Computed values

At the RPBE on rescaled r2SCAN geometries level, a suspended (111)-oriented film, 0.82 nm in thickness, of cobalt disilicide [Fm-3m] (8 atomic planes, both surfaces truncated at the Si plane 1.53 Å above the next Si plane, current in the [1-21] direction at 300 K) (remark: not checked against measurements) shows a G_ball/W (ΔEF = -0.2 eV) of 8.29 G₀/nm, a G_ball/W (ΔEF = -0.1 eV) of 7.47 G₀/nm, a G_ball/W (ΔEF = +0.1 eV) of 6.69 G₀/nm and a G_ball/W (ΔEF = +0.2 eV) of 7.09 G₀/nm. According to RPBE on r2SCAN geometries, vacancy-assisted Ni migration in dimolybdenum nitride [I4_1/amd] (Mo-site substitutional–vacancy pair, vacancy also on the Mo site) (remark: the same calculation in r2SCAN missed its lab check; the host's order may not be its lowest; the perfect host can distort, which makes this less sure; the ideal crystal is unstable in this method; may not be converged with the cell's size; a lower path may be missing) has an activation energy of diffusion at a fixed vacancy concentration of 2.62 eV. According to r2SCAN+rVV10, wurtzite Al0.75Sc0.25N alloyed with Lu at 8.33% of the cation sites (unstressed, disorder represented by a single Al32Sc12Lu4N48 quasirandom cell) has a low-frequency dielectric constant for E ⊥ c, clamped cell of 9.43 and a static relative permittivity εr along c at constant strain of 12.94. At the HSE06 on r2SCAN geometries level, an O atom (bonded to 2 In, 1 Ga and 1 Zn at 1.94 to 2.24 Å) in amorphous InGaZnO4 (defect-free, quenched sample 1) (remark: such values missed their lab check; a learned potential made the glass) shows a ¹⁷O NMR quadrupolar coupling parameter C_Q of -1.76 MHz. At the DFT-r2SCAN level, β-Ga2O3 (C2/m) with Tl on 8.33% of the Ga sites (3.2×10²¹ cm⁻³) (periodic array of neutral dopants, site beside 6 O, at the undoped r2SCAN lattice, site symmetry m, no spin-orbit coupling) (remark: not checked against measurements) shows a mean energy of the Tl s level in the conduction band (above the valence band edge) of 4.39 eV, a bottom of the Tl s level in the conduction band (above the valence band edge) of 3.88 eV, a top of the Tl s level in the conduction band (above the valence band edge) of 4.68 eV, a filling of the Tl s level in the conduction band of 0.0 % and a share on Tl of the Tl s level in the conduction band of 38 %. At the DFT-r2SCAN level, an O atom (bonded to 2 In, 1 Ga and 1 Zn; 3.39 Å from the defect) at an O vacancy holding one H (charge +1; as H on metal; the missing O was bonded to 2 In and 2 Zn; nearest metals Zn at 1.9 Å, In at 2.1 Å, In at 2.5 Å, Zn at 3.0 Å and Ga at 3.4 Å) in a-InGaZnO (In:Ga:Zn = 1:1:2) (remark: such values missed their lab check; a learned potential made the glass; the sign means little, as η is near 1) shows a ¹⁷O NMR quadrupolar coupling parameter C_Q of -2.02 MHz and an EFG tensor asymmetry of 0.93. According to ωB97M-V//ωB97X-D3(BJ), the gas-phase reaction of Ru(dmbd)(CO)2 with HCl yielding RuH(dmbd)Cl(CO)2 via oxidative addition (dmbd: 2,3-dimethylbutadiene) has an Eckart tunnelling factor κ at 100 °C for the highest TS of 1, an Eckart tunnelling factor κ at 200 °C for the highest TS of 1, an Eckart tunnelling factor κ at 300 °C for the highest TS of 1 and an Eckart tunnelling factor κ at 400 °C for the highest TS of 1. According to DFT (LDA), Zn/Zr co-substituted wurtzite GaN with cation-site fractions of 8.33% Zn and 8.33% Zr ((0001) film, εxx = εyy = -2%, single SQS cell (Ga40Zn4Zr4N48), single ferroelectric domain) (remark: not checked against measurements) has a C11 of 354 GPa, a C12 of 167 GPa, a C13 of 123 GPa, a C33 of 380 GPa and a C44 of 76 GPa. At the r2SCAN+rVV10 level, CO2/a-Si3N4 (4.3 NH2 nm⁻², 4.3 NH nm⁻²) (molecularly adsorbed at 0.86 per nm²) (remark: one small patch, and a learned potential made the glass; the surface is metastable, as it has a lower form; at best metastable, as a reacted form is lower in r2SCAN+rVV10) shows a deformation energy of the substrate of 0.03 eV, an adsorbate contribution to the deformation energy of 0.02 eV, an interaction energy of the deformed adsorbate and surface of -0.51 eV, a ΔEc,nl on adsorption (nonlocal dispersion term) of -0.19 eV, a change in zero-point energy upon adsorption of 0.02 eV and a highest harmonic wavenumber of the adsorbate of 2391 cm-1. According to harmonic transition-state theory on r2SCAN+rVV10//rev-vdW-DF2, the reaction AlH(Me-amd)* → Al(Me-amd)* + H* on Al/Co-terminated CoAl(110) (Me-amd: N,N'-dimethylacetamidinate) (remark: the same calculation in rev-vdW-DF2 missed its lab check on barriers; the slab's lower magnetic state isn't used) has a log10 of the reverse rate constant in s⁻¹ at 300 °C, per site at unit coverages of 12.5. According to RPBE on r2SCAN geometries, vacancy-assisted W migration in molybdenum disilicide [I4/mmm] (Mo-site species + V_Mo pair, chemical-potential range cut off by elemental precipitation or spontaneous vacancies, stability against other compounds not imposed) (remark: the same calculation in r2SCAN missed its lab check; may not be converged with the cell's size; a structure wasn't relaxed in its final electronic state; diffusion in real samples may be far faster) has a Q with thermal equilibrium vacancies (Mo-rich limit) of 9.79 eV and a Q with thermal equilibrium vacancies (Si-rich limit) of 8.41 eV. According to TASK, a Ge dangling bond back-bonded to three Si atoms near the SiO2/relaxed Si0.75Ge0.25(001) interface (in the Si0.75Ge0.25, 0.6 Å away from interface 2) (remark: one site in one model; one charge is only metastable; the same calculation in HSE06 failed its lab check on Si and SiC) has an E(+1/0) − EV, with EV of Si0.75Ge0.25 of -0.87 eV.